monoclinic ZrO₂ (No. 14), Ge dopant on a Zr site, charge -1, spin 1/2, about C1 symmetry, nucleus: Zr with 7 O at 2.04 to 2.28 Å, 3.65 Å from the atom with the most spin by PBEsol on HSE06 geometries (remark: this charge is never the stable one; the isotropic part lacks core polarization) → anisotropic component (A∥ − A_iso)/2 of the ⁹¹Zr hyperfine tensor -1.55 MHz